Calculated properties

Pb2NiO4 (P-1) by r2SCAN+U → atomic volume 15 Å3/atom
SmPdCd (P-62m) by DFT-r2SCAN → atomic volume 22 Å3/atom